First-principles data

Ir₅Co (Amm2), AFM ↑↑↓↓ by BLYP -> total magnetic moment per atom 0.0 μB per atom
CoNi₂InSb (P6̄m2), +1.5% axial strain in the [11̄00] direction by DFT-PBEsol -> atomic volume 15 A^3/atom
Sn5STe4 (Imm2) by DFT-HSE06 -> calculated electronic band gap 0.4 eV
Cu4ZnCdGe2S2Se6 (Cm) by CAM-B3LYP -> calculated lowest direct bandgap 3.694 eV
SnCdS₂ (P3̄m1) by DFT-r2SCAN -> calculated lowest direct bandgap 0.974 eV
Ni₂CuIn₂ (P3̄m1), (0001) in-plane biaxial strain of -1.5% by DFT-PBEsol -> average DOS within approximately ±0.2 eV of the Fermi level 0.580 states/eV per atom, E_strain 5.112 meV per atom, average in-plane normal stress (+ tensile, − compressive) -3.375 GPa
MnCo₃Fe₂Ni₂ (P4̄m2) by DFT (LDA) (remark: not the ground state; doubtful) -> heat of formation 0.0 eV per atom
Nb₄AlN₃ (P6₃/mmc) by PBEsol+DMFT -> calculated electronic band gap 0.0 eV
Zr2CoZn (P4/mmm) by DFT-PBEsol (remark: not the ground state; doubtful) -> calculated electronic band gap 0.0 eV
Sr₃HfMn₂O₉ (P3̄m1) by DFT-PBEsol -> atomic volume 12 A^3/atom
Sr2FeMoO6 (I4/mmm) by BEEF-vdW -> total magnetic moment per atom 0.4 μB per atom; vs lab value: saturation moment per atom = 0.3 μB (double perovskite, polycrystal, reduced by Fe/Mo antisite disorder)
RbAuSe (Cmcm), (001) in-plane biaxial strain of -2% by DFT-PBEsol -> static εr 10
Ir₅Pd (P4/mmm) by PBEsol+DMFT -> calculated electronic band gap 0.0 eV
TaIr2 (Cmcm) by DFT-PBEsol -> atomic volume 15 A^3/atom
NiPtCu₆ (P4/mmm) by DFT-PBEsol -> atomic volume 12 A^3/atom
Cd2SnO4 (Fddd) by r2SCAN+D3(BJ) -> me* 0.18 m_0; vs lab value: Cd2SnO4 (phase not stated): electron mass = 0.36 m_e (film, 7e+20 carriers per cm³, 298 K, degenerate n-type, sputtered, from real permittivity, optical Drude analysis)